Calculated properties

According to r²SCAN, rocksaline MgMoN₂ has a volumetric mass density of 6.38 g/cm3, an E_hull (compound itself excluded from the hull) of -228 meV per atom and an E_coh of 5.30 eV per atom. According to r²SCAN, hexagonal Re₄B₅ (space group P6₃/mmc) has a volumetric mass density of 14.63 g/cm3, an E_hull (compound itself excluded from the hull) of 25 meV per atom, an E_coh of 7.16 eV per atom and a density of states at the Fermi energy of 0.23 per eV per atom. According to r²SCAN, tetragonal ZrMn₂Si₂ (space group I4/mmm) has a volumetric mass density of 5.90 g/cm3, an E_hull (compound itself excluded from the hull) of -2 meV per atom, an E_coh of 4.92 eV per atom and a density of states at the Fermi energy of 0.41 per eV per atom. At the r²SCAN+U level, orthorhombic Mn₂O₃(OH) (space group Pmc2₁) shows a volumetric mass density of 4.45 g/cm3 and an E_hull (compound itself excluded from the hull) of 6 meV per atom. At the r²SCAN level, tetragonal NaPa(AsO₄)₂ (space group I4̄) shows a volumetric mass density of 6.31 g/cm3, an E_hull (compound itself excluded from the hull) of -10 meV per atom and an E_coh of 5.20 eV per atom. At the r²SCAN level, hexagonal OsB₅ (space group P6/mmm) shows a volumetric mass density of 9.29 g/cm3, an E_hull (compound itself excluded from the hull) of 1377 meV per atom, an E_coh of 5.25 eV per atom and a density of states at the Fermi energy of 0.38 per eV per atom. At the r²SCAN level, hexagonal Hf₃Ti₂Rh₃ (space group P6₃/mcm) shows a volumetric mass density of 11.22 g/cm3, an E_hull (compound itself excluded from the hull) of 4 meV per atom, an E_coh of 6.32 eV per atom and a density of states at the Fermi energy of 0.91 per eV per atom. At the r²SCAN level, tetragonal Li₂HgSb (space group P4/nmm) shows a volumetric mass density of 6.77 g/cm3, an E_hull (compound itself excluded from the hull) of 163 meV per atom, an E_coh of 1.88 eV per atom and a density of states at the Fermi energy of 0.37 per eV per atom. According to r²SCAN+rVV10, trigonal CsAu₃S₂ (space group P3̄m1) has a volumetric mass density of 7.84 g/cm3, an E_hull (compound itself excluded from the hull) of -30 meV per atom and an E_coh of 3.58 eV per atom. According to r²SCAN, tetragonal KTaN₂ (space group P4/nmm) has a volumetric mass density of 6.08 g/cm3, an E_hull (compound itself excluded from the hull) of 103 meV per atom and an E_coh of 5.61 eV per atom. According to r²SCAN+U, LiMnFeCl6 (space group Pnn2) has a volumetric mass density of 2.87 g/cm3. At the r²SCAN+rVV10 level, monoclinic Pd₃I₂O₁₂ (space group C2) shows a volumetric mass density of 6.09 g/cm3, an E_hull (compound itself excluded from the hull) of 79 meV per atom and an E_coh of 3.28 eV per atom. According to PBE, tetragonal HoNb₂Ru₄Ge₂ (space group P4/mmm) has a volumetric mass density of 9.59 g/cm3 and a density of states at the Fermi energy of 0.49 per eV per atom. At the r²SCAN level, rhombohedral FeSiS₃ (space group R3c) shows a volumetric mass density of 4.02 g/cm3, an E_hull (compound itself excluded from the hull) of 224 meV per atom and an E_coh of 4.09 eV per atom. According to r²SCAN+U, Mg2MoO5 (space group I41/amd) (no spin) has a volumetric mass density of 3.53 g/cm3. At the r²SCAN level, Lu4IrAu3 (space group Pmm2) (no spin) shows a volumetric mass density of 14.23 g/cm3, an E_coh of 5.28 eV per atom and a density of states at the Fermi energy of 0.466 per eV per atom. At the r²SCAN level, tetragonal Hf₂Si₂SeS (space group P4/nmm) shows a volumetric mass density of 8.30 g/cm3, an E_hull (compound itself excluded from the hull) of 13 meV per atom, an E_coh of 5.76 eV per atom and a density of states at the Fermi energy of 0.10 per eV per atom. At the r²SCAN level, rhombohedral CsNa₃Th₂F₁₂ (space group R3) shows a volumetric mass density of 5.03 g/cm3 and an E_hull (compound itself excluded from the hull) of 33 meV per atom. According to r²SCAN+U, monoclinic NaCrF₃ (space group C2/c) has a volumetric mass density of 3.35 g/cm3 and an E_hull (compound itself excluded from the hull) of 81 meV per atom. According to r²SCAN+U, triclinic CrTiO₃ (space group P1̄) has a volumetric mass density of 4.79 g/cm3 and an E_hull (compound itself excluded from the hull) of 22 meV per atom. At the r²SCAN level, orthorhombic V₂B (space group Cmcm) shows a volumetric mass density of 5.96 g/cm3, an E_coh of 5.78 eV per atom and a density of states at the Fermi energy of 0.635 per eV per atom. At the r²SCAN level, orthorhombic TiCoB (space group Pnma) shows a volumetric mass density of 6.37 g/cm3, an E_hull (compound itself excluded from the hull) of 77 meV per atom, an E_coh of 5.82 eV per atom and a density of states at the Fermi energy of 0.54 per eV per atom. At the r²SCAN level, hexagonal HfN (space group P6₃/mmc) shows a volumetric mass density of 13.75 g/cm3, an E_coh of 7.49 eV per atom and a density of states at the Fermi energy of 0.10 per eV per atom. In the lab, HfN (Fm-3m) shows a density of 13.8 g/cm³. In the lab, HfN (NaCl type, Fm-3m) shows a cohesive energy of 7.99 eV per atom. At the r²SCAN level, tetragonal TaNbC₂ (space group I4₁/amd) shows a volumetric mass density of 11.06 g/cm3, an E_hull (compound itself excluded from the hull) of 0 meV per atom, an E_coh of 8.07 eV per atom and a density of states at the Fermi energy of 0.32 per eV per atom.